Calculated properties

Within DD-RSH-CAM, interstitial W in MgZnO2 (Pmc21) (an ordered alloy) (remark: this charge state isn't settled) is found to have a shortest W–O bond length, q = 0 of 1.84 angstrom.
A W-for-Hf substitution (WHf) in ordered Hf$_{0.5}$Zr$_{0.5}$O$_{2}$ (P$\bar{1}$, no. 2) (alloy with ordered site occupancies) was studied in r²SCAN, where its shortest W–O bond length, q = -4 equals 2.09 angstrom and its distance of the W atom from the lattice site, charge -4 equals 0.66 angstrom.
A W-for-Zr substitution (WZr) in zircon (ZrSiO$_{4}$) was studied in DD-RSH-CAM, where its shortest W–O bond length, q = -1 equals 2.09 angstrom, its distance of the W atom from the lattice site, charge -1 equals 0.36 angstrom, its shortest W–O bond length, q = -2 equals 2.05 angstrom and its distance of the W atom from the lattice site, charge -2 equals 0.36 angstrom.
A W-for-La substitution (WLa) in cubic lanthanum oxide (Ia$\bar{3}$, no. 206) (at the 24d position, 6 × O at ⟨d⟩ = 2.45 Å) was studied in r²SCAN (remark: this charge state isn't settled), where its shortest W–O bond length, q = -2 equals 1.96 angstrom and its distance of the W atom from the lattice site, charge -2 equals 0.91 angstrom.